First-principles data

Compound & Symmetry & System & lab value & Theory & Remark & Result \\
\hline
intermetallic TaNbAl$_{6}$ & C2/m & (010) surface, 9.6 Å thick film & - & PET-OMat-S (machine-learned potential) & - & surface energy per unit area 1.9 J/m² \\
hcp aluminum & P6$_{3}$/mmc & (11$\bar{2}$0) surface, 5.7 Å thick film & Al (fcc, Fm-3m): mean surface energy = 1.1 J/m² & DFT-PBE & - & surface energy per unit area 0.9 J/m² \\
VB & - & (001) film, about 9 Å thick, with W for the outermost V & - & DFT-PBE & - & electronic DOS in a window of about ±0.2 eV centered on the Fermi energy 0.558 states/eV per atom \\
w-boron nitride & P6$_{3}$mc & (10$\bar{1}$0) surface, 11.0 Å thick film & - & PW91 & - & IP 6.5 eV \\
silver tantalate & R$\bar{3}$c & Mo$_\text{Ta}$ defect, 1/8 substitution & - & DFT-PBEsol & doubtful & total spin moment per cell 0.333 Bohr magnetons; largest atomic spin magnetic moment 0.141 Bohr magnetons \\
potassium tin oxide KSnO$_{3}$ & P4mm & - & - & SevenNet-l3i5 (machine-learned potential) & - & formation energy -1.2 eV/atom \\
Ga$_{2}$AlAsSb$_{2}$ & P3m1 & (11$\bar{2}$0) surface, 4.2 Å thick film & - & DFT-PBE & doubtful: it includes the strain energy of another functional's geometry & surface energy per unit area 0.4 J/m² \\
NbSnS2 & P63/mmc & O substituting for S, 6.25% O & - & DFT-r2SCAN & - & lattice constant a 3.323 angstrom; cell length c 17.47 angstrom; mean dopant–neighbour distance over the 3 closest atoms 2.085 angstrom; relative change in volume per atom -0.669 % \\
GeSiO$_{4}$ & Cmmm & (010) surface, 9.2 Å thick film & - & HSE06@PBE & - & electron affinity (EA) 5.0 eV \\
fluorite SrF2 & Fm-3m & (110) surface, 10.0 Å film & - & DFT-PBE & doubtful & calculated direct gap E$_{g}$,dir 5.988 eV \\
zircon-type lanthanum vanadate & - & Sn$_\text{V}$ defect, 1/6 substitution & - & r²SCAN+rVV10 & doubtful & total spin moment per cell 0.958 Bohr magnetons \\
tantalum disulfide & - & Cl$_\text{S}$ defect in a sheet, 1/24 substitution & - & DFT-PBE & - & electronic DOS in a window of about ±0.4 eV centered on the Fermi energy 0.360 states/eV per atom \\
SnGeO$_{4}$ & Cmmm & H$_\text{i}^{×}$ defect, supercell size: 24 atoms & - & DFT-PBE & - & calculated largest energy gap near the Fermi level 0.793 eV; calculated ε(lowest unoccupied) − ε(highest occupied) 0.000 eV \\
strontium cobalt nickel oxide Sr$_{2}$CoNiO$_{5}$ & P4/mmm & - & - & DFT-PBE & - & electronic DOS in a window of about ±0.4 eV centered on the Fermi energy 0.699 states/eV per atom; spin polarization near the Fermi level -75.71 %; largest atomic spin magnetic moment 2.276 Bohr magnetons \\
niobium vanadium oxide NbVO$_{4}$ & I4$_{1}$md & (110) surface, 4.7 Å thick film & - & DFT-r2SCAN & - & IP 5.5 eV \\
WSeTe & - & nanosheet & - & DFT-HSE06 & - & calculated largest energy gap near the Fermi level 1.788 eV; calculated ε(lowest unoccupied) − ε(highest occupied) 1.788 eV \\
FeNi2 & I4/mmm & - & - & DFT-r2SCAN & doubtful: it includes the strain energy of another functional's geometry & formation energy -0.1 eV/atom \\
germanium selenide & - & Al$_\text{Ge}$ defect in a sheet, in-plane biaxial strain ε = +0.75%, substitution fraction 1/16 & - & DFT (LDA) & - & work function 4.7 eV \\
α-molybdenum diboride & P6/mmm & Vac$_\text{B}^{×}$ defect, supercell size: 24 atoms & - & DFT (LDA) & - & electronic DOS in a window of about ±0.4 eV centered on the Fermi energy 0.464 states/eV per atom \\
zirconium titanium carbide ZrTiC$_{2}$ & P4/mmm & (110) surface, 6.8 Å thick film & - & DFT-PBE & - & work function 4.0 eV \\
intermetallic MnFe$_{2}$Co & P4mm & Ti$_\text{Mn}$ defect, 25% Ti doping & - & DFT-r2SCAN & doubtful & electronic DOS in a window of about ±0.4 eV centered on the Fermi energy 0.644 states/eV per atom; spin polarization near the Fermi level 5.81 %; total spin moment per cell 32.54 Bohr magnetons; largest atomic spin magnetic moment 2.827 Bohr magnetons \\
corundum-type titanium(III) oxide & R$\bar{3}$c & (0001) surface, 9.3 Å thick film & - & DFT-PBE & - & surface energy per unit area 1.5 J/m² \\
intermetallic Ta$_{5}$Nb & P2/m & - & - & DFT-PBEsol & - & lattice constant a 2.835 angstrom; unit-cell parameter b 4.641 angstrom; cell length c 8.046 angstrom; volumetric mass density 15.65 g/cc; mean nearest-neighbor separation 2.831 angstrom; lattice parameter β (conventional cell) 90.04 degrees \\
SnSiO4 & P21 & (100) surface, 13.9 Å film & - & DFT-PBE & - & mean nearest-neighbor separation 1.694 angstrom; film thickness (nucleus to nucleus) 11.70 angstrom; shortest interatomic distance 1.608 angstrom \\
tantalum niobium carbide TaNbC$_{2}$ & P$\bar{6}$m2 & (11$\bar{2}$0) surface, 3.7 Å thick film & - & DFT-PBEsol & - & surface energy per unit area 2.4 J/m² \\
Al4P3As & R3m & - & - & GFN1-xTB (tight binding) & - & volume 22 Å³ per atom \\
LiOH & P4/nmm & sheet, 1 layer & - & MACE-MPA-0+D3(BJ) (machine-learned potential) & - & formation energy -1.7 eV/atom \\
Ta$_{2}$AsP & Imm2 & (010) surface, 8.5 Å thick film & - & DFT-PBEsol & doubtful: it includes the strain energy of another functional's geometry & surface energy per unit area 2.9 J/m² \\
molybdenum rhenium telluride Mo$_{3}$ReTe$_{8}$ & Pmm2 & Vac$_\text{Te}^{×}$ defect (site 4 of 4), 24 atoms per supercell, pure elements as reference & - & rVV10 & - & formation energy E$_{f}$ 2.6 eV \\
tantalum vanadium oxide Ta$_{3}$VO$_{8}$ & Cmmm & - & - & DFT-PBE & - & electronic DOS in a window of about ±0.4 eV centered on the Fermi energy 0.389 states/eV per atom; spin polarization near the Fermi level 24.66 %; largest atomic spin magnetic moment 2.232 Bohr magnetons \\
HfTeSe & - & nanosheet & - & DFT-PBE & doubtful: the cell and its end members may not have kept one structure & ΔE$_{mix}$ vs. isostructural 2D HfSe$_{2}$ and 2D HfTe$_{2}$ 8.376 meV per atom \\
intermetallic Re$_{3}$Ir & I4/mmm & (100) surface, 3.9 Å thick film & - & DFT-PBE & doubtful: it includes the strain energy of another functional's geometry & surface energy per unit area 3.6 J/m² \\